Computed values

formula, space group, method, remark, maximum zone-center phonon frequency (no LO-TO splitting) [cm-1]
CsAuPbTe2, Cmme, r²SCAN, without LO-TO splitting, 189